First-principles data

## Hf<sub>3</sub>TiO<sub>8</sub> in #121
PBE results
remark: doubtful: it includes the strain energy of another functional's geometry
alloy formation enthalpy from the P42/nmc parent compounds HfO<sub>2</sub> and TiO<sub>2</sub>: -33.56 meV per atom